Calculated properties

* monoclinic Sn5S9Se (#8), atomically thin sheet, 2 layers: PBE+D3(BJ) (remark: doubtful) electron affinity χ 5.3 eV
* orthorhombic zirconium disulphide(100) surface (#29), 6.4 Å film: DFT (LDA) electron affinity χ 3.5 eV
* diamond-cubic Ge (Fd-3m), (111) surface, 13.3 Å film, hydrogen-capped: DFT (LDA) electron affinity χ 3.4 eV
* trigonal strontium calcium fluoride Sr2CaF6(11-20) surface (#164), 5.9 Å film: DFT (LDA) electron affinity χ 1.1 eV